Simulation summary

When Zr₂PdNiSi₄ [Pm] is calculated with PBEsol, the reflectance at 589 nm is 54.67 %, the refractive index at 589 nm is 3.762, the extinction coefficient at 589 nm is 3.244, the refractive index at 193 nm is 1.545 and the extinction coefficient at 193 nm is 2.716.

We ran PBEsol on Hg2Ge2TeSe [P21/m] and found that its reflectance at 589 nm is 67.35 %, its refractive index at 589 nm is 3.389, its extinction coefficient at 589 nm is 4.718, its refractive index at 193 nm is 0.831 and its extinction coefficient at 193 nm is 1.685.

We ran PBEsol on CaCu₄SbAs [Cmmm] (at 6 GPa) and found that its reflectance at 589 nm is 54.94 %, its refractive index at 589 nm is 3.292, its extinction coefficient at 589 nm is 3.287, its refractive index at 193 nm is 1.576 and its extinction coefficient at 193 nm is 2.026.

We ran r2SCAN on In₃GaNPAs₂ [Cm] and found that its reflectance at 589 nm is 33.87 %, its refractive index at 589 nm is 3.572, its extinction coefficient at 589 nm is 0.837, its refractive index at 193 nm is 1.691 and its extinction coefficient at 193 nm is 2.548.